{"compound": "CuIr2O6", "space_group": "P42/mnm, No. 136", "method": "r²SCAN", "G-modulus [GPa]": 83.0, "E-modulus [GPa]": 223, "Poisson ratio": 0.35, "mass density [g/cm^3]": 9.70, "hydrostatic bulk modulus [GPa]": 238, "elastic anisotropy index Aᵁ": 3.4}